First-principles data

tetragonal Mn2CoNi5 in P4/mmm, neutral vacant manganese site (Va_{Mn}) (next to 4 Co and 8 Ni), 32-atom cell; PBEsol+DMFT; largest screened d-shell local moment in the paramagnetic phase: 3.507 Bohr magnetons; highest instantaneous on-site magnetic moment of the d electrons: 3.673 Bohr magnetons
tetragonal V4Fe4Ir5 in I4/m, (100) surface, 4.7 Å film; PBEsol+DMFT; largest screened d-shell local moment in the paramagnetic phase: 2.401 Bohr magnetons; highest instantaneous on-site magnetic moment of the d electrons: 2.685 Bohr magnetons
tetragonal Fe2PdNi2 in P4/mbm; PBEsol+DMFT; largest screened d-shell local moment in the paramagnetic phase: 2.492 Bohr magnetons; highest instantaneous on-site magnetic moment of the d electrons: 2.727 Bohr magnetons
hexagonal La3Rh2PtSn3 in P-62m; PBEsol+DMFT; largest screened d-shell local moment in the paramagnetic phase: 0.061 Bohr magnetons; highest instantaneous on-site magnetic moment of the d electrons: 1.177 Bohr magnetons; effective mass enhancement: 1.040